First-principles data

At the r2SCAN level, tetragonal beryllium silver titanium selenide (BeAg₂TiSe₄) in #121 shows a V/N of 23.4 Å^3/atom.

At the BEEF-vdW level, rhombohedral indium hafnium nitride (In₂HfN₂) in #166 shows a harmonic mean of the directional hole effective masses of 0.199 m₀.

According to vdW-DF2, orthorhombic barium titanium oxide (Ba₃Ti₂O₇) in #42 (-2.25% uniaxial deformation along [010]) has a theoretical VBM–CBM gap of 2.48 eV.

At the B1WC level, orthorhombic ordered AlP₀.₇₅Sb₀.₂₅ in #38 shows a theoretical minimum direct band gap of 1.233 eV.

At the LDA level, hexagonal yttrium germanide (YGe₂) in #191 (at the lattice parameters of YSi₂) shows a lowest Γ-point phonon frequency excluding acoustic modes (imaginary reported as negative) of -80.04 cm-1.

According to HSE06, rhombohedral Cu₃SSbTe₃ in #160 has an enthalpy of formation of -0.16 eV/atom.

At the HISS level, In3Ga2P2Sb3 in R3m (on the lattice of In3Al2P2Sb3) shows a theoretical VBM–CBM gap of 0.00 eV.

At the r2SCAN level, Cu2CdPbS2Te2 in Fmm2 (at 2 GPa) shows a mean density of states in a window of roughly ±0.2 eV centred on E_F of 0.261 states/eV per atom.

At the RPA@r2SCAN level, rhombohedral aluminum zirconium nitride (Al₂ZrN₂) in #166 shows an enthalpy of formation of -1.08 eV/atom.

According to PBEsol, tetragonal Pt₃RhCu₂Al₆ intermetallic in #107 (under biaxial strain of -2% in the (001) plane) has a lowest Γ-point phonon frequency excluding acoustic modes (imaginary reported as negative) of 59.57 cm-1.

According to HISS, CaZnGa2Al in I-4m2 has a theoretical VBM–CBM gap of 0.00 eV.

According to PBEsol, Ta3Cr2 in I4/mmm has a mean density of states in a window of roughly ±0.2 eV centred on E_F of 1.124 states/eV per atom, a G_VRH of 53.91 GPa, an isotropic Young's modulus in the Voigt–Reuss–Hill (VRH) scheme of 149.9 GPa, a stiffness matrix element C11 of 361.7 GPa, a stiffness matrix element C12 of 156.3 GPa and a stiffness matrix element C13 of 165.1 GPa.

According to PET-OMat-S (machine-learned potential), tetragonal ordered Ga₀.₅Al₀.₅N in #123 (under 12 GPa) has a V/N of 8.7 Å^3/atom.

According to r2SCAN, tetragonal indium gallium aluminum phosphide (InGa₂AlP₄) in #82 has a B_0 of 84 GPa.

According to HSE06, InGa4P2As3 in R3m (remark: doubtful: it includes the strain energy of another functional's geometry) has an enthalpy of formation of -0.44 eV/atom.

At the r2SCAN level, orthorhombic Fe₂Pt intermetallic in #65 shows a mean density of states in a window of roughly ±0.2 eV centred on E_F of 0.622 states/eV per atom, a degree of spin polarisation around E_F of -59.95 % and a highest spin magnetic moment among all atomic sites of 3.164 μ_B.

According to revPBE0, AgMgAsS4 in I-4 has a theoretical minimum direct band gap of 3.774 eV.

At the rVV10 level, LuSbO3 in R3m shows a m_e* of 0.65 m₀.

According to r2SCAN-L, tetragonal hafnium zirconium silver nitride (Hf₂ZrAgN) in #123 has a mean density of states in a window of roughly ±0.2 eV centred on E_F of 0.475 states/eV per atom.

At the HSE06+D3(BJ) level, monoclinic F₂N₂Zn in #12 shows a lowest Γ-point phonon frequency excluding acoustic modes (imaginary reported as negative) of 47.70 cm-1.

At the r2SCAN level, orthorhombic cobalt nickel boride (CoNiB₂) in #38 (under 12 GPa) shows a theoretical VBM–CBM gap of 0.00 eV.

At the revTPSS level, hexagonal yttrium cobalt boride (YCo₃B₂) in #191 (at the lattice parameters of ScCo₃B₂) shows a mean density of states in a window of roughly ±0.2 eV centred on E_F of 0.534 states/eV per atom and a highest spin magnetic moment among all atomic sites of 0.000 μ_B.

At the LDA level, LiBSiO4 in I-4 shows a theoretical VBM–CBM gap of 6.55 eV.

According to r2SCAN, cubic TaV₂Ru intermetallic in #216 has a V/N of 14.4 Å^3/atom.

At the PBEsol level, tetragonal TaAuPtPd intermetallic in #119 shows a ⟨ρλ⟩ (orientational average) of 13.56 10⁻¹⁶ Ω m², a basal-plane ρλ of 11.13 10⁻¹⁶ Ω m², a ρ × λ parallel to the c axis of 24.14 10⁻¹⁶ Ω m², a ν_H of 0.354, a speed of sound (longitudinal, polycrystalline) of 4.447 km s⁻¹ and a polycrystalline shear wave velocity of 2.115 km s⁻¹.

According to r2SCAN-L, tetragonal AlIr₃Si₂ in #123 has an enthalpy of formation of -0.47 eV/atom.

According to r2SCAN+rVV10, CaWO4 in P2/c has a theoretical minimum direct band gap of 4.016 eV.

At the HISS+SOC level, Ca6ZrSe2S6 in Fm-3m (remark: without LO-TO splitting) shows a top zone-centre optical mode of 313 cm-1.

According to r2SCAN, tetragonal calcium cadmium tungsten oxide (Ca₂CdWO₆) in #87 (under 6 GPa) (remark: without LO-TO splitting) has a top zone-centre optical mode of 890 cm-1.

According to HSE06+D3, monoclinic ordered Zr₀.₅Ti₀.₅S₃ in #6 has a theoretical VBM–CBM gap of 1.45 eV.

According to r2SCAN, tetragonal barium magnesium bismuth fluoride (BaMgBiF) in #129 (under biaxial strain of -1% in the (001) plane) (remark: without LO-TO splitting) has a top zone-centre optical mode of 275 cm-1.

According to AM05, orthorhombic calcium magnesium rhodium oxide (CaMgRh₂O₂) in #69 has a mean density of states in a window of roughly ±0.4 eV centred on E_F of 0.694 states/eV per atom.